Simulation summary

Q: What does r2SCAN+U+rVV10 give for the (001) surface of Tl2La2Ti3O10 [I4/mmm]?
A: The VBM depth below vacuum is 4.91 eV.

Task: estimate the r2SCAN+rVV10 result for Ba5BeB2N6(100) [#139].
Answer: VBM depth below vacuum 1.35 eV

Task: estimate the r2SCAN+rVV10 result for M'-type GdTaO4(010).
Answer: VBM depth below vacuum 7.67 eV

Task: estimate the r2SCAN+rVV10 result for the (102) surface of HgZn3Te4 [I-42m].
Answer: VBM depth below vacuum 5.32 eV

Task: estimate the r2SCAN result for RhSiAsP(001) [#4].
Answer: VBM depth below vacuum 5.17 eV

Q: What does r2SCAN+U give for Ni9Co2O12(11-2) [#12]?
A: The VBM depth below vacuum is 4.88 eV.

Task: estimate the r2SCAN result for V2TeO7(001) [#19].
Answer: VBM depth below vacuum 8.16 eV

Q: What does r2SCAN+rVV10 give for CsAuIn2S4(01-11) [#164]?
A: The VBM depth below vacuum is 4.69 eV.

Task: estimate the r2SCAN+rVV10 result for Mg4Cd4O(O2)F12(11-20) [#160].
Answer: VBM depth below vacuum 5.13 eV

Q: What does r2SCAN give for BaCdSe2(101) [#62]?
A: The VBM depth below vacuum is 4.77 eV.

Q: What does r2SCAN+U+rVV10 give for Lu2Cu2O5(110) [#33]?
A: The VBM depth below vacuum is 4.63 eV.

Task: estimate the r2SCAN result for the (21-31) face of willemite (Zn2SiO4).
Answer: VBM depth below vacuum 6.68 eV

Task: estimate the r2SCAN+rVV10 result for Ba2InBi2F(012) [#19].
Answer: VBM depth below vacuum 3.77 eV

Q: What does r2SCAN+rVV10 give for RbSc3O5(100) [#12]?
A: The VBM depth below vacuum is 4.71 eV.

Task: estimate the r2SCAN result for cubic In2O3(111).
Answer: VBM depth below vacuum 6.44 eV
In experiments on In2O3 (Ia-3), the ionisation energy is 8.15 eV.

Task: estimate the r2SCAN+rVV10 result for K2Cd3Te4(100) [#62].
Answer: VBM depth below vacuum 3.87 eV

Task: estimate the r2SCAN result for orthorhombic Y2Mo3O12(100) [#60].
Answer: VBM depth below vacuum 8.22 eV

Task: estimate the r2SCAN result for CsRbCuAs(100) [#31].
Answer: VBM depth below vacuum 1.21 eV

Q: What does r2SCAN give for the (110) surface of Cs2Cu2ThS4 [Pnnm]?
A: The VBM depth below vacuum is 3.80 eV.

Q: What does r2SCAN give for Zn2Sn3Ta2O13(001) [#2]?
A: The VBM depth below vacuum is 6.63 eV.

Q: What does r2SCAN give for La16TbIr15O48(01-1) [#2] (remark: 4f levels left out)?
A: The VBM depth below vacuum is 3.20 eV.

Q: What does r2SCAN+rVV10 give for the (001) surface of TlIn2F7 [C2/m]?
A: The VBM depth below vacuum is 7.78 eV.

Q: What does r2SCAN+rVV10 give for LaAlN2(01-12) [#152]?
A: The VBM depth below vacuum is 4.05 eV.

Task: estimate the r2SCAN+rVV10 result for Cs3MgI5(100) [#140].
Answer: VBM depth below vacuum 5.44 eV